Compound; Case; Method; Remark; Result
a-InGaZnO (In:Ga:Zn = 2:1:2); "O atom (bonded to 2 Ga and 1 Zn; 3.88 Å from the defect) at an O vacancy (charge +2; the missing O was bonded to 2 In and 1 Zn; nearest metals In at 1.7 Å, In at 2.4 Å, Zn at 2.8 Å, Ga at 3.1 Å and Zn at 3.5 Å)"; HSE06 on r²SCAN geometries; "such values missed their lab check; a learned potential made the glass"; C_Q (e²qQ/h) of ¹⁷O 4.16 MHz
a-InGaZnO (In:Ga:Zn = 5:1:3); "O atom (bonded to 2 In and 1 Zn; to 2 In and 2 Zn without the defect; 3.09 Å from the defect) at an O vacancy (charge +2; the missing O was bonded to 2 In and 2 Zn; nearest metals In at 2.3 Å, In at 2.5 Å, Zn at 2.5 Å, Zn at 2.7 Å and Zn at 2.8 Å)"; r2SCAN meta-GGA; "such values missed their lab check; a learned potential made the glass; includes a lasting rearrangement of the glass"; "C_Q (e²qQ/h) of ¹⁷O 4.20 MHz; asymmetry η_Q of the quadrupole coupling tensor 0.68"
a-InGaZnO (In:Ga:Zn = 2:3:1); "O atom (bonded to 2 In and 1 Ga; 2.97 Å from the defect) at an O vacancy holding one H (charge -1; as H on metal; the missing O was bonded to 2 In and 2 Ga; nearest metals Ga at 1.8 Å, In at 2.4 Å, Ga at 2.5 Å, In at 3.1 Å and In at 3.3 Å)"; r2SCAN meta-GGA; "such values missed their lab check; a learned potential made the glass; it may ionize in a larger cell; metals trap two of the electrons, and in HSE06 such forms are almost never as stable as charge +1"; "C_Q (e²qQ/h) of ¹⁷O 4.02 MHz; asymmetry η_Q of the quadrupole coupling tensor 0.76"
amorphous Ga-Zn oxide (Ga:Zn = 1:2); "O atom (bonded to 1 Ga and 3 Zn; 2.88 Å from the defect) at an O vacancy holding one H (charge -1; as H on metal; the missing O was bonded to 1 Ga and 2 Zn; nearest metals Zn at 1.5 Å, Ga at 1.6 Å, Zn at 1.9 Å, Ga at 3.2 Å and Zn at 3.2 Å)"; r2SCAN meta-GGA; "such values missed their lab check; a learned potential made the glass; metals trap two of the electrons, and in HSE06 such forms are almost never as stable as charge +1; the sign means little, as η is near 1"; "C_Q (e²qQ/h) of ¹⁷O -2.11 MHz; asymmetry η_Q of the quadrupole coupling tensor 0.93"